the loss of one N atom from adsorbed NH₂N to the Ir(100) surface, leaving NH₂* and N* was studied in optB88-vdW//rev-vdW-DF2 (remark: the same calculation in rev-vdW-DF2 missed its lab check), where its barrier height from the adsorbed reactant to the transition state equals 0.53 eV. Within rev-vdW-DF2, HCHO* → CH₂* + O* on Mo(110) precovered with 6.2 Br/nm² (slab cell with a surface area of 1.12 nm²) (remark: this method missed its lab check on clean surfaces' barriers) is found to have a barrier height from the adsorbed reactant to the transition state of 0.35 eV, a reverse barrier height, Eb,rev, from products at infinite separation on the surface of 2.14 eV and a change in apparent activation energy relative to the clean surface, both measured from the gas phase of 0.58 eV.